According to DFT (r2SCAN), ThCu2Ba2Te5 [C2/m] has an average volume per atom of 32.3 A^3/atom.
According to r²SCAN+rVV10, TaBiBa2O6 [R-3] has an average volume per atom of 15.6 A^3/atom.
According to vdW-DF-cx, BiYTe3 [R3m] has an average volume per atom of 33.4 A^3/atom.
According to DFT (r2SCAN), TiHf4N4 [I4/m] has an average volume per atom of 12.4 A^3/atom.
At the DFT (r2SCAN) level, GaAgCa2 [Amm2] shows an average volume per atom of 26.4 A^3/atom.
At the r²SCAN+rVV10 level, Sr3BiBr3 [I4132] shows an average volume per atom of 38.1 A^3/atom.
At the DFT (r2SCAN) level, Y2PtGa3 [Cm] shows an average volume per atom of 19.8 A^3/atom.
At the r²SCAN+U level, MnLaSrSbO6 [Pc] shows an average volume per atom of 13.3 A^3/atom.